Computed values

HISS gives V_O with added S near the a-SiO₂/a-InGaZnO₄ interface (0.8 Å into the amorphous InGaZnO4 from interface 1) (remark: one site in one model; shallow levels aren't counted; the passivant doesn't stay bonded at the defect; includes a wider rearrangement of the stack; a more oxidized form may be more stable; its depth differs with its charge) an energetically favored charge state with the Fermi level at the top of the valence band of amorphous InGaZnO₄ of 6 e.